r2SCAN meta-GGA run on O4Y2 (space group C2/m, No. 12) finished: density = 5.20 g cm⁻³, energy above the lowest-energy combination of other phases = 1 meV per atom, E_coh per atom = 6.50 eV atom⁻¹
r2SCAN meta-GGA run on AcNiZn2 (space group Cmcm) finished: density = 8.66 g cm⁻³, energy above the lowest-energy combination of other phases = -13 meV per atom, E_coh per atom = 3.12 eV atom⁻¹, DOS at the Fermi level = 0.46 per eV per atom